Computed values

Q: What does DFT (r2SCAN) give for MgFeCu$_{2}$ (#8) (remark: the magnetic order is undecided)?
A: The largest atomic magnetic moment is 2.88 μB, the spontaneous magnetization is 0.57 T, the abs(P(E$_{F}$)) is 24 % and the ferromagnetic stabilization energy relative to the lowest competing magnetic order is 0.0 meV per magnetic atom.

Q: What does r²SCAN+rVV10 give for SiAs2Se7 (P1)?
A: The density ρ is 4.17 g/cm³, the energy above the lowest-energy combination of other phases is 69 meV atom⁻¹ and the cohesion energy is 3.14 eV/atom.